First-principles data

Crystal & Symmetry & Theory & E$_{form}$ [eV/atom] \\
\hline
Bi$_2$Ca & Cmcm & PET-OMat-S (machine-learned potential) & -0.51 \\